Simulation summary

At the r²SCAN level, WPdPt (space group Imm2, orthorhombic) shows a N(E<sub>F</sub>) including spin-orbit coupling of 0.52 per eV per atom.
At the r²SCAN level, Ca<sub>2</sub>Co<sub>2</sub>RhIr<sub>2</sub>B<sub>4</sub> (space group Fmmm, orthorhombic) shows a N(E<sub>F</sub>) including spin-orbit coupling of 0.45 per eV per atom and a cohesive energy including spin-orbit coupling of 5.62 eV/atom.
At the r2SCAN+rVV10 level, PtTe2 (space group P63mc) shows a N(E<sub>F</sub>) including spin-orbit coupling of 0.35 per eV per atom.
At the r2SCAN+rVV10 level, BaInSb (space group Pnma, orthorhombic) shows a N(E<sub>F</sub>) including spin-orbit coupling of 0.08 per eV per atom.
According to r²SCAN, TaVRh2 (space group P4/mmm) has a N(E<sub>F</sub>) including spin-orbit coupling of 0.68 per eV per atom and a cohesive energy including spin-orbit coupling of 6.16 eV/atom.
According to r²SCAN, CaAu2P (space group Cm) has a N(E<sub>F</sub>) including spin-orbit coupling of 0.41 per eV per atom.
At the r²SCAN level, La<sub>2</sub>Ir<sub>2</sub>Ga (space group C2/c, monoclinic) shows a N(E<sub>F</sub>) including spin-orbit coupling of 0.38 per eV per atom.
According to r²SCAN, La<sub>5</sub>PtZn<sub>4</sub> (space group P4/mmm, tetragonal) has a N(E<sub>F</sub>) including spin-orbit coupling of 0.77 per eV per atom and a cohesive energy including spin-orbit coupling of 3.52 eV/atom.